Simulation summary

Formula, Space group, Case, Theory, Remark, Result
CaNi2P2, "I4/mmm, tetragonal", "Fuchs–Sondheimer p = 0, no grain-boundary scattering, averaged over orientations", r2SCAN + a Boltzmann size-effect model, not checked against measurements; its bulk resistivity comes from a calculation that missed its lab check, "ρ_film (5 nm, 295 K) 27.9 micro-ohm cm; ρ_film (10 nm, 295 K) 21.6 micro-ohm cm; ρ_film (20 nm, 295 K) 18.3 micro-ohm cm; ρ_film (50 nm, 295 K) 16.2 micro-ohm cm"
HfPRu, "P-62m, hexagonal", "single-crystalline, (0001) top surface, I ∥ [11-20], specularity parameter p = 0 at all surfaces", PBEsol + a Boltzmann size-effect model, not checked against measurements; its bulk resistivity comes from a calculation that missed its lab check; the lattice has imaginary phonons at 295 K in one or more functionals; the mean free path is too short for Boltzmann transport to be reliable, "ρ_film (5 nm, 295 K) 476 micro-ohm cm; ρ_film (10 nm, 295 K) 448 micro-ohm cm; ρ_film (20 nm, 295 K) 436 micro-ohm cm"
CdPt, "P4/mmm, tetragonal", "J ⟂ [010] within the (101) surface plane, single crystal, Fuchs-Sondheimer-type diffuse surfaces with p = 0", r2SCAN + a Boltzmann size-effect model, not checked against measurements; its bulk resistivity comes from a calculation that missed its lab check, "ρ_film (5 nm, 295 K) 11.8 micro-ohm cm; ρ_film (10 nm, 295 K) 7.78 micro-ohm cm; ρ_film (20 nm, 295 K) 5.58 micro-ohm cm"
Al3Ni, "Pnma, orthorhombic", "J ⟂ [100] within the (001) surface plane, single crystal, Fuchs-Sondheimer-type diffuse surfaces with p = 0", r2SCAN + a Boltzmann size-effect model, not checked against measurements; its bulk resistivity comes from a calculation that missed its lab check, "ρ_film (5 nm, 295 K) 25.7 micro-ohm cm; ρ_film (10 nm, 295 K) 18.8 micro-ohm cm; ρ_film (20 nm, 295 K) 15.2 micro-ohm cm"
Rh3W, "P6_3/mmc, hexagonal", "single-crystalline, (11-20) top surface, I ∥ [0001], specularity parameter p = 0 at all surfaces", r2SCAN + a Boltzmann size-effect model, not checked against measurements; its bulk resistivity comes from a calculation that missed its lab check, "ρ_film (5 nm, 295 K) 23.7 micro-ohm cm; ρ_film (10 nm, 295 K) 21.5 micro-ohm cm; ρ_film (20 nm, 295 K) 20.1 micro-ohm cm"
Li2PdAl, F-43m, "(001) top surface, current along [110], single crystal with fully diffuse surfaces", r2SCAN + a Boltzmann size-effect model, not checked against measurements; its bulk resistivity comes from a calculation that missed its lab check, "ρ_film (5 nm, 295 K) 16.7 micro-ohm cm; ρ_film (10 nm, 295 K) 12.2 micro-ohm cm; ρ_film (20 nm, 295 K) 9.74 micro-ohm cm"
AlB2 (aluminium diboride), "P6/mmm, hexagonal", "Fuchs–Sondheimer p = 0, no grain-boundary scattering, averaged over orientations", r2SCAN + a Boltzmann size-effect model, not checked against measurements; its bulk resistivity comes from a calculation that missed its lab check, "ρ_film (5 nm, 295 K) 12.6 micro-ohm cm; ρ_film (10 nm, 295 K) 8.57 micro-ohm cm; ρ_film (20 nm, 295 K) 6.31 micro-ohm cm; ρ_film (50 nm, 295 K) 4.82 micro-ohm cm"
Al5Mo, "R-3c, rhombohedral", "J ⟂ [11-20] within the (0001) surface plane, single crystal, Fuchs-Sondheimer-type diffuse surfaces with p = 0", r2SCAN + a Boltzmann size-effect model, not checked against measurements; its bulk resistivity comes from a calculation that missed its lab check, "ρ_film (5 nm, 295 K) 47.6 micro-ohm cm; ρ_film (10 nm, 295 K) 34.4 micro-ohm cm; ρ_film (20 nm, 295 K) 27.3 micro-ohm cm"
β-molybdenum monoboride, -, "J ⟂ [001] within the (010) surface plane, single crystal, Fuchs-Sondheimer-type diffuse surfaces with p = 0", r2SCAN + a Boltzmann size-effect model, not checked against measurements; its bulk resistivity comes from a calculation that missed its lab check, "ρ_film (5 nm, 295 K) 25.4 micro-ohm cm; ρ_film (10 nm, 295 K) 20.7 micro-ohm cm; ρ_film (20 nm, 295 K) 18.4 micro-ohm cm"
AlB2-type magnesium diboride, -, "single-crystalline, (0001) top surface, I ∥ [11-20], specularity parameter p = 0 at all surfaces", r2SCAN + a Boltzmann size-effect model, not checked against measurements; its bulk resistivity comes from a calculation that missed its lab check, "ρ_film (5 nm, 295 K) 14.9 micro-ohm cm; ρ_film (10 nm, 295 K) 11.4 micro-ohm cm; ρ_film (20 nm, 295 K) 9.10 micro-ohm cm"
γ-MoNi3, -, "(100) surface on top, [001] current flow, single-crystal, purely diffuse surfaces, a the shorter of the a and b axes", r2SCAN + a Boltzmann size-effect model, not checked against measurements; its bulk resistivity comes from a calculation that missed its lab check, "ρ_film (5 nm, 295 K) 78.0 micro-ohm cm; ρ_film (10 nm, 295 K) 68.1 micro-ohm cm; ρ_film (20 nm, 295 K) 62.8 micro-ohm cm"
Ru2Si, "Pnma, orthorhombic", "single-crystalline, (101) top surface, I ∥ [010], specularity parameter p = 0 at all surfaces", r2SCAN + a Boltzmann size-effect model, not checked against measurements; its bulk resistivity comes from a calculation that missed its lab check, "ρ_film (5 nm, 295 K) 33.4 micro-ohm cm; ρ_film (10 nm, 295 K) 29.5 micro-ohm cm; ρ_film (20 nm, 295 K) 27.6 micro-ohm cm"